Calculated properties

Within transition-state theory on r2SCAN+rVV10, one adsorbed W atom on a (111)-oriented Ir substrate compressed by 1.5% along both in-plane directions (remark: not checked against measurements) is found to have a jump rate per path along the easiest diffusion direction at 25 °C of 48 s⁻¹, a jump rate per path along the easiest diffusion direction at 100 °C of 7100 s⁻¹, a jump rate per path along the easiest diffusion direction at 250 °C of 2.1e+06 s⁻¹ and a jump rate per path along the easiest diffusion direction at 400 °C of 5e+07 s⁻¹. a single Ti adatom on Ti(0001) under 3% of biaxial compression was studied in transition-state theory on PBEsol (remark: not checked against measurements; the search for paths was incomplete; the clean slab's structure differs between functionals; the prefactor is assumed, and may be tenfold off; only a scale, as the barrier is under 3 kT), where its jump rate per path along the easiest diffusion direction at 25 °C equals 3.7e+12 s⁻¹, its jump rate per path along the easiest diffusion direction at 100 °C equals 5.2e+12 s⁻¹, its jump rate per path along the easiest diffusion direction at 250 °C equals 8.2e+12 s⁻¹ and its jump rate per path along the easiest diffusion direction at 400 °C equals 1.1e+13 s⁻¹. Within transition-state theory on RPBE with r2SCAN+rVV10's prefactor, a single Sb adatom on Al(110) (remark: the same calculation in r2SCAN+rVV10 missed its lab check on barriers) is found to have a jump rate per path along the easiest diffusion direction at 25 °C of 22 s⁻¹, a jump rate per path along the easiest diffusion direction at 100 °C of 3100 s⁻¹, a jump rate per path along the easiest diffusion direction at 250 °C of 840000 s⁻¹ and a jump rate per path along the easiest diffusion direction at 400 °C of 1.9e+07 s⁻¹. one adsorbed Ag atom on a (110)-oriented Ta substrate compressed by 1.5% along both in-plane directions was studied in transition-state theory on PBEsol with r2SCAN+rVV10's prefactor (remark: not checked against measurements), where its jump rate per path along the easiest diffusion direction at 25 °C equals 1.7e+07 s⁻¹, its jump rate per path along the easiest diffusion direction at 100 °C equals 1.6e+08 s⁻¹, its jump rate per path along the easiest diffusion direction at 250 °C equals 2e+09 s⁻¹ and its jump rate per path along the easiest diffusion direction at 400 °C equals 7.9e+09 s⁻¹. a single Ag adatom on clean RuO$_2$(110) was studied in transition-state theory on rev-vdW-DF2 (remark: the same calculation in r2SCAN+rVV10 missed its lab check on barriers; a lower route may have been missed), where its jump rate per path along the easiest diffusion direction at 25 °C equals 3.1e+08 s⁻¹, its jump rate per path along the easiest diffusion direction at 100 °C equals 1.9e+09 s⁻¹, its jump rate per path along the easiest diffusion direction at 250 °C equals 1.5e+10 s⁻¹ and its jump rate per path along the easiest diffusion direction at 400 °C equals 4.7e+10 s⁻¹. Within transition-state theory on HSE06//r2SCAN+rVV10 with r2SCAN+rVV10's prefactor, a single B adatom on bare MgO(100) (remark: the same calculation in r2SCAN+rVV10 missed its lab check on barriers) is found to have a jump rate per path along the easiest diffusion direction at 25 °C of 8.4e-11 s⁻¹, a jump rate per path along the easiest diffusion direction at 100 °C of 3.5e-06 s⁻¹, a jump rate per path along the easiest diffusion direction at 250 °C of 0.67 s⁻¹ and a jump rate per path along the easiest diffusion direction at 400 °C of 580 s⁻¹. Within transition-state theory on HSE06//r2SCAN+rVV10, a single F adatom on clean InAs(110) (remark: the same calculation in r2SCAN+rVV10 missed its lab check on barriers; the program warned about an electronic state; the prefactor is assumed, and may be tenfold off) is found to have a jump rate per path along the easiest diffusion direction at 25 °C of 3700 s⁻¹, a jump rate per path along the easiest diffusion direction at 100 °C of 330000 s⁻¹, a jump rate per path along the easiest diffusion direction at 250 °C of 6e+07 s⁻¹ and a jump rate per path along the easiest diffusion direction at 400 °C of 1.1e+09 s⁻¹. Within transition-state theory on r2SCAN+rVV10, a single Ti adatom on Ag(111) under 1.5% of biaxial tension (remark: not checked against measurements; only a scale, as the barrier is under 3 kT) is found to have a jump rate per path along the easiest diffusion direction at 25 °C of 6.2e+11 s⁻¹, a jump rate per path along the easiest diffusion direction at 100 °C of 7.7e+11 s⁻¹, a jump rate per path along the easiest diffusion direction at 250 °C of 9.7e+11 s⁻¹ and a jump rate per path along the easiest diffusion direction at 400 °C of 1.1e+12 s⁻¹. Within transition-state theory on RPBE with r2SCAN+rVV10's prefactor, a single In atom adsorbed on clean WC(0001) with W as the outermost layer (remark: the same calculation in r2SCAN+rVV10 missed its lab check on barriers; only a scale, as the barrier is under 3 kT) is found to have a jump rate per path along the easiest diffusion direction at 25 °C of 4.5e+11 s⁻¹, a jump rate per path along the easiest diffusion direction at 100 °C of 6.1e+11 s⁻¹, a jump rate per path along the easiest diffusion direction at 250 °C of 8.6e+11 s⁻¹ and a jump rate per path along the easiest diffusion direction at 400 °C of 1e+12 s⁻¹. Within transition-state theory on RPBE with PBEsol's prefactor, an adsorbed Ti monomer on Pt(111) stretched biaxially by 1.5% (remark: not checked against measurements) is found to have a jump rate per path along the easiest diffusion direction at 25 °C of 1.6e+08 s⁻¹, a jump rate per path along the easiest diffusion direction at 100 °C of 1.2e+09 s⁻¹, a jump rate per path along the easiest diffusion direction at 250 °C of 1.2e+10 s⁻¹ and a jump rate per path along the easiest diffusion direction at 400 °C of 4.5e+10 s⁻¹. a single C adatom on bare CoSi2(111), ending in a Si-Co-Si trilayer was studied in transition-state theory on r2SCAN+rVV10 (remark: this method missed its lab check on barriers), where its jump rate per path along the easiest diffusion direction at 25 °C equals 220 s⁻¹, its jump rate per path along the easiest diffusion direction at 100 °C equals 30000 s⁻¹, its jump rate per path along the easiest diffusion direction at 250 °C equals 8.2e+06 s⁻¹ and its jump rate per path along the easiest diffusion direction at 400 °C equals 1.8e+08 s⁻¹. Within transition-state theory on HSE06//r2SCAN+rVV10 with r2SCAN+rVV10's prefactor, a single S adatom on 1L h-BN (remark: the same calculation in r2SCAN+rVV10 missed its lab check on barriers; assumes that the spin changes freely along the path) is found to have a jump rate per path along the easiest diffusion direction at 25 °C of 19000 s⁻¹, a jump rate per path along the easiest diffusion direction at 100 °C of 1.4e+06 s⁻¹, a jump rate per path along the easiest diffusion direction at 250 °C of 2e+08 s⁻¹ and a jump rate per path along the easiest diffusion direction at 400 °C of 3e+09 s⁻¹.